Calculated properties

According to r2SCAN+rVV10, Li3PH(BH4) (P1) has a change of the mean refractive index with pressure of 20.61 10⁻³ per GPa, a largest stress-optic coefficient of 13.79 per TPa, a largest acousto-optic figure of merit for longitudinal sound of 12.2 10⁻¹⁵ s³/kg and a largest Brillouin figure n⁷p²/ρv of 471 10⁻⁹ m² s/kg.
According to DFT (r2SCAN), Rb3Mo2O6F3 (Cm) has a density of 4.29 g/cm³ and a cohesive energy of 4.88 eV/atom.
According to a learned potential, which relaxed it where DFT didn't, Rb2BeTiO4 (Cmc2_1, #36) has a volume, as a learned potential alone relaxes it of 15.97 Å³ per atom, a formation energy, as a learned potential alone relaxes it of -2.695 eV per atom and an energy above rivals, as a learned potential alone relaxes it of 57 meV per atom.
At the DFT (r2SCAN) level, ScCoC2 (P4/nmm, #129) shows a spin polarisation of the current, negative for the minority spin of 0.0 %, a lowest plasma frequency of any direction of 2.50 eV, a highest plasma frequency of any direction of 3.34 eV, a mean product of resistivity and mean free path of 32.5 10⁻¹⁶ Ω m², a resistivity times mean free path, along the best axis of 24.5 10⁻¹⁶ Ω m² and a resistivity times mean free path, along the worst axis of 38.7 10⁻¹⁶ Ω m².
According to DFT (r2SCAN), Y2Sc2Ge2C (I4/mmm, #139) has a volume of 20.8 Å³/atom.
According to PBEsol, from the Fermi surface, LuRh3B2 (P6/mmm, #191) has a mean plasma frequency of 4.91 eV.
At the PBEsol with the coupling to phonons level, Lu3ScPb2Te2 (P3m1) shows a Sommerfeld coefficient γ of 5.60 mJ/(mol K²).
According to DFT (r2SCAN), CaCu (Cmcm, #63) has a lowest plasma frequency of any direction of 4.00 eV, a highest plasma frequency of any direction of 6.22 eV, a root-mean-square Fermi velocity of 6.60 10⁵ m/s, a resistivity times mean free path of 13.9 10⁻¹⁶ Ω m², a resistivity times mean free path, along the best axis of 9.5 10⁻¹⁶ Ω m² and a resistivity times mean free path, along the worst axis of 20.3 10⁻¹⁶ Ω m².